DFT results

Compound  Symmetry  Case  Functional  Remark  Result
bixbyite indium oxide  Ia-3  substitutional Cu on the In site (CuIn), charge 0, spin 1, on the In site with 6 O at a mean 2.18 Å, about S6 symmetry, nucleus: In with 6 O at 2.14 to 2.23 Å, 6.36 Å from the atom with the most spin, mean of 6 alike  DD-PBE0 on HSE06 geometries  the sign means little, as η is near 1  e²Qq/h of ¹¹⁵In 103 MHz
InGaZnO4  P2/m  Al on Ga's site next to a vacancy of Zn, Ga and Zn ordered in rows, charge -1, spin 1/2, about C1 symmetry, nucleus: In with 6 O at 2.10 to 2.26 Å, 4.64 Å from the atom with the most spin  HSE06 hybrid DFT  this charge is never the stable one  e²Qq/h of ¹¹⁵In 219 MHz; asymmetry parameter η 0.73; ∫(ρ↑ − ρ↓) dV over the atom's Voronoi cell 0.000 electrons; s contribution to the site's PAW-sphere spin magnetisation -0.001 electrons